Within r²SCAN, BiFMoO4(20-1) (space group No. 12) (outermost layer O, subsurface Bi) is found to have an out-of-plane displacement of outer oxygen atoms (positive away from the slab centre) of -0.10 Å.
H in an interstitial position in half-Heusler AlGeLi (in the growth limit that most favours this defect) was studied in r2SCAN with HSE06 band edges, where its formation energy (EF = Eg/2) equals 1.98 eV.
SSeTa (space group No. 164) was studied in r2SCAN+rVV10, where its site-resolved magnetic moment (Ta) equals 0.34 μB and its site-resolved magnetic moment (S) equals 0.04 μB.
GeO6Te2(010) (space group No. 14) (outermost layer O, subsurface O, TeO and Ge) was studied in r²SCAN, where its E_surf equals 0.78 J m⁻².
AsFSrZn(100) (space group No. 129) (outermost layer AsFSrZn, subsurface AsFSrZn) was studied in r²SCAN, where its out-of-plane displacement of outer strontium atoms (positive away from the slab centre) equals -0.20 Å, its out-of-plane displacement of outer zinc atoms (positive away from the slab centre) equals -0.28 Å, its out-of-plane displacement of outer arsenic atoms (positive away from the slab centre) equals 0.11 Å and its out-of-plane displacement of outer fluorine atoms (positive away from the slab centre) equals 0.05 Å.
Within r²SCAN, MgO3V(101) (space group No. 63) (outermost layer MgO3V, subsurface MgO3V, from the bulk band edges) is found to have an ionization potential of 4.52 eV.
Si on the Zr site in reidite (O4SiZr) (space group No. 88) was studied in r2SCAN with HSE06 band edges, where its unpaired electron number in the q = +3 state equals 1, its unpaired electron number in the q = +2 state equals 0.00, its unpaired electron number in the q = 0 state equals 0.00, its unpaired electron number in the q = -1 state equals 1 and its unpaired electron number in the q = -2 state equals 0.00.
Within r2SCAN+rVV10 with HSE06 band edges, an As vacancy in Al2As4Ba2Ca (space group No. 12) (Wyckoff position 4i (0.47, 0, 0.25)) (remark: further charges may be stable) is found to have a (+1/0) donor level above the valence band of 0.82 eV and a (+1/0) donor level below the conduction band of 0.02 eV.
Within r²SCAN, FMnSbSr(101) (space group No. 129) (outermost layer Sb, subsurface MnF) is found to have an occupied surface-state level above the bulk VBM of 0.49 eV and a mean in-plane tensile surface stress of 0.3 N/m.
B2Rh3Y(11-21) (space group No. 191) (outermost layer YRh2B2, subsurface Rh) was studied in r²SCAN, where its workfunction equals 4.24 eV.
Within HSE, AsP (space group No. 12) is found to have a calculated monolayer energy gap of 2.16 eV.
A chemically disordered alloy of Sc0.25Ca0.75Cu2Si2 (space group No. 139) was studied in r²SCAN, where its average calcium–copper nearest-neighbour (NN) separation equals 3.18 Å, its average calcium–silicon nearest-neighbour (NN) separation equals 3.06 Å, its average scandium–copper nearest-neighbour (NN) separation equals 3.16 Å and its average scandium–silicon nearest-neighbour (NN) separation equals 3.00 Å.